| crystal | system | method | remark | final-state energy with products adsorbed, relative to reactants at infinite separation [eV] | overall energy change of reaction from isolated reactants to isolated products [eV] |
|---|---|---|---|---|---|
| bare Cu(111) | reaction [C5H9O2]* + Ru(tmm)(CO)3 → [C5H9O2]Ru(tmm)(CO)2* + CO (Ru(tmm)(CO)3 = tricarbonyl(trimethylenemethane)ruthenium) at a full inhibitor layer of pivalic acid (bound by tBuCOOH → C5H9O2* + ½ H2; 3.4 per nm²), 1.48 nm² cell | rev-vdW-DF2//r2SCAN+rVV10 | not checked against measurements | 1.36 | 2.24 |